SrRh₃Ge₂ (P6/mmm, hexagonal), (112̄1) surface
functional: r2SCAN+rVV10
E_surf: 1.67 J/m2

HfSn15H64 (P1), (01-1) surface
functional: r2SCAN+rVV10
remark: perhaps lowered by a distortion
E_surf: 0.09 J/m2

Bi₂O₂Te (I4/mmm, tetragonal), Na interstitial
functional: the study of a defect (r2SCAN, against HSE06's band edges)
defect formation energy (DFE) with EF at the center of the band gap, under defect-favoring growth conditions: 1.95 eV
midgap interstitial formation energy E_form relative to the elemental phase: 0.31 eV

NbMoN (P4/nmm, tetragonal)
functional: r²SCAN
net magnetization: 0.00 μB per atom

Ti₃Ir₃Al₂ (P4/mmm, tetragonal), (108) surface
functional: r²SCAN
workfunction: 4.57 eV

K₅BaNbAs₄ (Cc, monoclinic)
functional: r²SCAN
calculated energy gap: 1.40 eV

β-B₂O₃ (Cmc2₁, orthorhombic), (010) surface
functional: r²SCAN
ionization potential: 8.26 eV

In₁₇Al₁₈BiP₃₆ (Pm, monoclinic)
functional: r2SCANh
net magnetization: 0.00 μB per atom

Li₂SnTeO₆ (Pnn2, orthorhombic), (010) surface
functional: r²SCAN
ionisation energy I at the semilocal level: 8.09 eV
electron affinity (semilocal DFT): 5.01 eV

Ti₆GaC₄ (Cmcm, orthorhombic)
functional: r²SCAN
volume per atom: 11.9 Å^3/atom

Ag₂₆CrF₂₇ (Fm3̄m, cubic)
functional: r²SCAN
calculated energy gap: 0.00 eV

Ca₇Ce₈Re₈CuH₄₈ (R3m, rhombohedral)
functional: r²SCAN
ρ_calc: 6.36 g/cc
formation energy with respect to competing phases: 9 meV/atom
cohesive energy: 3.65 eV per atom

NaCo₂B₂ (I4/mmm, tetragonal)
functional: r²SCAN
formation energy from the elements: 0.01 eV per atom

LaPd₄As₂ (P4₂/mnm, tetragonal)
functional: RPBE
remark: +0.25 eV on another face
ΔE_H* − ΔE_O* (RPBE): -0.26 eV

CuMnVO4 (Cmcm), (010) surface
functional: r2SCAN+U+rVV10
ionization potential: 5.77 eV

Sr3InO (Pm-3m)
functional: r²SCAN
G: 30 GPa
Young's modulus E: 72 GPa